r2SCAN meta-GGA run on NbMoN(100) slab (space group P4/nmm, No. 129), 12.3 Å slab finished: surface energy = 3.23 J/m2
MACE-MPA-0 (machine-learned potential) run on CaSn3GeO9 (space group C2, No. 5) finished: transverse speed of sound in a polycrystal = 2.244 km/s, elastic Debye temperature = 307.1 K
GGA-PBEsol run on Zr4CoNi3Bi4 (space group P-43m, No. 215) finished: calculated band gap = 0.00 eV
r2SCAN+rVV10 run on Cr3TeSe8 (space group P-3m1) (remark: doubtful: it includes the strain energy of another functional's geometry) finished: energy of mixing from TeSe2 and CrSe2 in the P-3m1 structure = -0.144 meV/atom
r2SCAN+D3(BJ) run on HfZrI3BrCl2 (space group P1, No. 1) finished: mean distance from Br to its 2 nearest neighbours = 2.690 Å
HSE06 hybrid DFT run on Sc3BC3(110) slab (space group P4/mmm, No. 123), 11.7 Å slab (remark: doubtful: it includes the strain energy of another functional's geometry) finished: surface energy = 1.20 J/m2
r2SCAN+D3(BJ) run on Mg5TiIr6 (space group Immm, No. 71) (remark: doubtful: it includes the strain energy of another functional's geometry) finished: formation energy = -0.54 eV/atom
r2SCAN meta-GGA run on AgCuF6 (space group R-3, No. 148), Zn substituting for Cu (ZnCu), substitution level 1/4 finished: lattice constant a = 5.042 Å, lattice constant c = 13.71 Å, mean distance from the doped site to its 6 nearest neighbours = 1.960 Å, change in volume per atom = 0.736 %
r2SCAN meta-GGA run on Gd3YO6 (space group R-3, No. 148) finished: largest spin moment on one atom = 6.912 μB
HISS run on Nb4V2Mo3(10-10) slab (space group P-3m1, No. 164), 11.6 Å slab (remark: doubtful: it includes the strain energy of another functional's geometry) finished: surface energy = 2.99 J/m2
r2SCAN meta-GGA run on Ge3GaSi32 (space group Fmm2, No. 42) finished: lattice constant a = 9.416 Å, lattice constant b = 11.63 Å, lattice constant c = 28.30 Å
r2SCAN meta-GGA run on SrZn3(100) slab (space group Pmmn, No. 59), 6.4 Å slab finished: density of states within about 0.2 eV of the Fermi level = 0.505 states/eV per atom
BEEF-vdW run on Ti2RuCoSi2 (space group Pmn21), (100) surface, 7.6 Å film (remark: doubtful: it includes the strain energy of another functional's geometry) finished: surface energy = 2.53 J/m2
HSE06 hybrid DFT run on VAgAl2 (space group P4/mmm, No. 123), neutral Al-on-Ag antisite (Al_Ag), 32-site supercell, all Δμ = 0 relative to the elemental phases (remark: doubtful: it includes the strain energy of another functional's geometry) finished: formation energy = 1.06 eV
GGA-PBEsol run on L12 Fe3Ge, Ta substituting for Fe (TaFe), substitution level 1/24 finished: density of states within about 0.4 eV of the Fermi level = 0.976 states/eV per atom, spin polarisation near the Fermi level = -40.94 %, net spin moment of the cell = 47.69 μB, largest spin moment on one atom = 2.301 μB
r2SCAN-L run on Ta4AlSi (space group P4/mcc, No. 124), neutral missing Si atom (VSi), 24-site supercell, all Δμ = 0 relative to the elemental phases (remark: doubtful: it includes the strain energy of another functional's geometry) finished: formation energy = 3.11 eV
GGA-PBEsol run on Zr6RuBi2 (space group P31m, No. 157), Ti substituting for Zr (TiZr) (13-fold site), substitution level 1/18 finished: substitution energy = 0.59 eV
GGA-PBEsol run on Sr2Mg4InGa3 (space group P-4m2, No. 115), neutral In-on-Ga antisite (InGa) (4-fold site), 30-site supercell finished: density of states within about 0.4 eV of the Fermi level = 0.507 states/eV per atom
vdW-DF3-opt2 run on Ti4FeNi, film with its surfaces parallel to the (110) planes, thickness: approx. 8 Å finished: density of states within about 0.2 eV of the Fermi level = 1.151 states/eV per atom
GGA-PBEsol run on Al5P2As2Sb (space group Cm) finished: formation energy = -0.40 eV/atom
r2SCAN meta-GGA run on HfTiAsP (space group P-6m2), Zr substituting for Hf, 1 in 8 finished: density of states within about 0.4 eV of the Fermi level = 0.340 states/eV per atom
GGA-PBEsol run on Sc2TiAs3(110) slab (space group I4/mmm, No. 139), 8.0 Å slab finished: calculated band gap = 0.00 eV
SevenNet-l3i5 (machine-learned potential) run on Ba2BiI (space group R-3m, No. 166) (remark: doubtful: it relaxed to a cell whose proportions differ from the given one's by over 8%) finished: volume = 46.9 Å³/atom
HSE06 hybrid DFT run on zirconium germanate(010) slab (space group P21/c, No. 14), 4.7 Å slab finished: electron affinity = 4.03 eV